DFT results

With MACE-MPA-0 (machine-learned potential), we obtain for RbNaMgO2 (C2/c) (at 10 GPa) a V/N of 14 Å3/atom.
Calculations on NbGa (Cmcm) with DFT-r2SCAN yield a V/N of 16 Å3/atom.
With HSE06+D3(BJ), we obtain for BSe (R-3m) a V/N of 15 Å3/atom.
Calculations on VMo5Ge2 (P-4m2) with DFT-r2SCAN yield a V/N of 15 Å3/atom.
With DFT-PBEsol, we obtain for GaAl3As4 (Pm) a V/N of 23 Å3/atom.
Calculations on BeAl2Te3Se (P1) (uniaxial strain ∥ [100]: +3%) with DFT (LDA) yield a V/N of 26 Å3/atom.
With DFT-PBEsol, we obtain for Ru2Cu3 (I4/mmm) a V/N of 12 Å3/atom.
Calculations on Mg4ZnO5 (R-3m) (at 6 gigapascals) with AM05 yield a V/N of 9 Å3/atom.
With optPBE-vdW, we obtain for Heusler NbRu2Ga a V/N of 15 Å3/atom.
Calculations on Pd3Cu2Ge (Cmmm) (uniaxial strain ∥ [010]: -3%) with PET-MAD-S 1.6 (machine-learned potential) yield a V/N of 14 Å3/atom.
Calculations on SrMo2Ge2C (P4/mmm) with MACE-MPA-0 (machine-learned potential) yield a V/N of 17 Å3/atom.
Calculations on AgCaCoH6 (F-43m) with DFT-PBEsol yield a V/N of 8 Å3/atom.